First-principles data

| Crystal | Space group | Case | Theory | Volume [Å³/atom] |
|---|---|---|---|---|
| Si3GeC4 | P-43m | - | AM05 | 10.7 |
| CaCo2Si2 | I4/mmm | ε_[110] = +1%, uniaxial | HSE06 | 14.7 |
| Rh10SnPb | C2/m | - | LDA | 14.3 |
| Ga3AlPAs3 | R3m | - | PET-OMAD-S (machine-learned potential) | 22.1 |
| Al3Ga2PAs4 | Imm2 | - | LDA | 21.8 |
| AgZrZnSn | Pmmm | - | SOGGA | 18.4 |
| Mg2PbGeAs4 | I-4 | - | BLYP | 29.7 |
| IrPtGeSi | Pmn21 | - | PBEsol | 15.1 |
| Pt3Pd2 | P-3m1 | - | HSE06 | 15.0 |
| InBiO4 | P2/c | - | PBEsol | 13.1 |
| KNaCd2Bi2 | P4mm | - | PET-MAD-S 1.6 (machine-learned potential) | 31.4 |
| Ga2AsBi | I-42d | - | SOGGA | 26.4 |